Simulation summary

Within HSE06 ΔSCF on r2SCAN+rVV10 geometries, a surface Zn atom (bonded to 3 O, and to N of the adsorbate; 0.1 Å above the adsorbate-free surface's top heavy atom) beside the adsorbed product of the step SiH3* → SiH2* + H* (earlier: SiH3(NiPr2) dissociates at its bond to NiPr2) on bare wurtzite ZnO(10-10) (coverage 0.75 per nm²) (remark: its lab check passed, but had no case like this; the product may have lower forms) is found to have a Zn 2p3/2 relative binding energy (substrate line set to zero) of -0.16 eV.
Within r2SCAN ΔSCF on r2SCAN+rVV10 geometries, a surface Zn atom (bonded to 3 S, and to N of the adsorbate; 2.0 Å below the adsorbate-free surface's top heavy atom) beside reacted aniline (bonded to the surface, from which H2S came loose) on zinc-blende ZnS(110) with mixed molecular and dissociated H2S, one per top Zn, one third as SH and H (adsorbed at an areal density of 0.82/nm²) (remark: its lab check passed, but had no case like this; the surface is metastable, as it has a lower form; other products may be lower) is found to have a Zn 2p3/2 relative binding energy (substrate line set to zero) of 0.18 eV, a Zn 2p3/2 XPS shift due to initial-state effects, measured from the substrate's own peak of -0.03 eV and a final-state term of ΔE_B(Zn 2p3/2) relative to the substrate peak of 0.21 eV.